Calculated properties

When tetragonal NiIrBe3 (space group I4mm, tetragonal) is calculated with r2SCAN, the density is 9.66 g/cc, the atomisation energy per atom is 5.10 eV atom⁻¹ and the DOS(EF) is 0.298 per eV per atom.